| Compound | Symmetry | Case | Functional | Remark | Result |
|---|---|---|---|---|---|
| Mg2Pb5S7 | C2/m | - | HSE12s | - | calculated widest gap near the Fermi level 0.480 eV; calculated gap between filled and empty levels 0.480 eV |
| Nb2Fe3Co | R-3m | - | DFT (PBEsol) | - | density of states within about 0.4 eV of the Fermi level 1.307 states/eV per atom; spin polarisation near the Fermi level 1.51 %; largest spin moment on one atom 1.022 μB |
| Y6Ir3Co2NiZn3 | Imm2 | - | PET-OMat-S (machine-learned potential) | - | bulk modulus 100 GPa |
| LiCdPSe4 | I-4 | Mg substituting for Li, 1 in 5 | PET-MAD-S 1.6 (machine-learned potential) | - | substitution energy 0.12 eV |
| LaAsP | P21/c | (001) surface, 10.1 Å film | DFT (r2SCAN) | - | electron affinity 3.17 eV |
| Cu4TiSiSe2Te4 | Cm | - | TASK | - | density of states within about 0.4 eV of the Fermi level 0.441 states/eV per atom |
| Cu2Ag2Al3 | P1 | - | DFT (r2SCAN) | - | mean distance from Cu to its 12 nearest neighbours 2.741 Å |
| (10-10) NbCrSi surface | P-62m | d_slab = 11.4 Å | DFT (r2SCAN) | - | density of states within about 0.2 eV of the Fermi level 0.453 states/eV per atom; spin polarisation near the Fermi level -40.05 %; largest spin moment on one atom 2.885 μB |
| Sr3Al2SnO9 | P-3m1 | aluminum-site silicon, x_Si = 25% | PBEsol+D3(BJ) | doubtful: the average over energy may be far from the value at the Fermi level itself, and can even change the other way | density of states within about 0.4 eV of the Fermi level 0.473 states/eV per atom |
| Cu2CdSnTe4 | I-42m | As substituting for Cd, 1 in 4 | DFT (r2SCAN) | - | substitution energy 2.28 eV |
| (10-10) Hf2N surface | P-3m1 | d_slab = 11.1 Å | DFT (PBEsol) | - | work function 3.49 eV |
| Mg2Eu | - | (10-10) film, approx. thickness 11 Å, Sr instead of the outermost Eu | hybrid DFT (HSE06) | - | calculated band gap 0.00 eV |
| InGaAl3N5 | Cm | nitrogen-site carbon (next to 2 Al, 1 Ga and 1 In), substitution level 1/15 | r2SCAN+rVV10 | - | net spin moment of the cell 1 μB; largest spin moment on one atom 0.386 μB |
| (100) InMnF3 surface | C2/m | d_slab = 10.8 Å | r2SCAN+rVV10 | not the ground state; doubtful: it includes the strain energy of another functional's geometry | surface energy 0.33 J/m2 |
| Zr6RhSn | Pm-3 | neutral Zr-on-Sn antisite, 32-atom cell | rVV10 | - | density of states within about 0.4 eV of the Fermi level 1.213 states/eV per atom |
| NbW3S4Se4 | P-6m2 | neutral W-on-Se antisite (site 2 of 2), 36-atom cell | TM | - | density of states within about 0.4 eV of the Fermi level 0.300 states/eV per atom |